Simulation summary

Q: What does GGA-PBEsol give for an orthorhombic B3TaTi(010) slab in Cmcm?
A: The surface energy per unit area is 4.03 J m⁻².

Q: What does r²SCAN give for the (001) surface of Ac3Cu4Si4 in P-4m2?
A: The surface energy per unit area is 1.19 J m⁻².

Task: estimate the r²SCAN result for the (210) surface of NaGaGeO4 in Pna21.
Answer: surface energy per unit area 0.96 J m⁻²

Q: What does r²SCAN give for the (311) surface of Mg3Cu2Al in Fd-3m?
A: The surface energy per unit area is 1.23 J m⁻².